When RbNaSnF6 (P-31c) is calculated with DFT-r2SCAN, the electron effective mass in the ab plane is 0.72 m₀ and the effective mass of electrons along the crystallographic c axis is 0.78 m₀.